DFT results

intermetallic MnFe$_2$Al in No. 139 was studied in PET-OMat-S (machine-learned potential), where its bulk modulus K equals 228 GPa.

TiHfCN in No. 123 (biaxially strained by +1% in the (001) plane) was studied in GGA-PBE, where its density of states N(E) averaged over approximately E$_F$ ± 0.2 eV equals 0.296 states/eV per atom, its average v$_F$ equals 6.628 10⁵ m/s, its strain-induced change in total energy equals 4.158 meV per atom and its half-trace of the in-plane stress tensor (compression negative) equals 6.025 GPa.